Calculated properties

- Pt₃Ga (P4/mbm): r2SCAN bulk modulus K 234 GPa